First-principles data

When Ba5Re3O15(NO3) [P63cm] is calculated with r²SCAN, the electron mass (in the ab plane) is 13 m_e and the electron mass (along c) is 23 m_e.
We ran r²SCAN on zinc antimonite [P42/mbc] and found that its bulk modulus is 54 GPa.
When VTiSc2O6 [R3] is calculated with r²SCAN+U, the bulk over shear modulus is 2.17, the longitudinal sound speed is 8.42 km/s, the transverse sound speed is 4.50 km/s, the mean sound speed is 5.02 km/s, the Debye temperature is 671 K and the minimum lattice thermal conductivity is 2.0 W/(m K).
When RuHg3F6 [P-31m] is calculated with r²SCAN, the formation energy is -1.52 eV/atom.